## MnCo4Sn6 (Cm)
r²SCAN results
formation energy: 0.08 eV/atom

## LaYRhZn (F-43m, No. 216)
r²SCAN results
shear modulus: 22.9 GPa
Young's modulus: 62.5 GPa
Poisson ratio: 0.37
density: 7.19 g/cm³
hydrostatic bulk modulus: 78.0 GPa
universal anisotropy index: 0.17

## Lu₂O₂Se (P-3m1, No. 164)
r²SCAN results
electrons per atom (filled shells, Lu 5d): 1.3
band centre from the valence band top (filled shells, Lu 5d): -3.77 eV
electrons per atom (filled shells, Lu 4f): 14
band centre from the valence band top (filled shells, Lu 4f): -3.75 eV
electrons per atom (filled shells, O 2p): 4.9
band centre from the valence band top (filled shells, O 2p): -3.90 eV

## Ag₅Au₆Ga (Immm, No. 71)
r²SCAN results
volume: 17.3 Å³/atom

## BaB₄Se₇ (Pmn2₁, No. 31)
r²SCAN results
formation energy: -0.57 eV/atom

## ordered Ba₀.₅Sr₀.₅RuGe (P4mm, No. 99)
r²SCAN results
volume: 25.1 Å³/atom

## SrAu₂(SO₄)₄ (C2/c, No. 15)
r²SCAN + spin-orbit coupling results
valence spin splitting: 0.00 meV
valence spin splitting coefficient α: 0.00 eV Å
conduction spin splitting: 0.00 meV
conduction spin splitting coefficient α: 0.00 eV Å

## LiFeAs2O7 (C2)
r²SCAN+U results
electrons per atom (filled shells, O 2p): 5.0
band centre from the valence band top (filled shells, O 2p): -2.38 eV